{"compound": "Nb4FeSi3", "space_group": "I4/mcm", "method": "r2SCAN", "plasma frequency ωp [eV]": 2.22, "square root of the mean-square Fermi velocity [×10⁵ m/s]": 2.87, "ρλ [×10⁻¹⁶ Ω m²]": 31.3, "min. plasma freq. [eV]": 2.14, "ωp,max [eV]": 2.39, "figure of merit ρλ along the optimal transport axis [×10⁻¹⁶ Ω m²]": 24.4}
{"compound": "K2NpPuBr8", "space_group": "P-1", "method": "r2SCAN+rVV10", "site-resolved magnetic moment (Np) [μ_B]": 3.74, "site-resolved magnetic moment (Pu) [μ_B]": 4.79}
{"compound": "Tl2TeBr6", "space_group": "P4/mnc", "method": "r2SCAN+rVV10", "ρ_calc [g/cm^3]": 5.79}
{"compound": "ZnGa3Sb4", "space_group": "I-42m", "method": "r2SCAN+rVV10", "plasma frequency ωp [eV]": 3.70, "square root of the mean-square Fermi velocity [×10⁵ m/s]": 7.15, "ρλ [×10⁻¹⁶ Ω m²]": 26.7, "min. plasma freq. [eV]": 3.67, "ωp,max [eV]": 3.72, "figure of merit ρλ along the optimal transport axis [×10⁻¹⁶ Ω m²]": 26.3}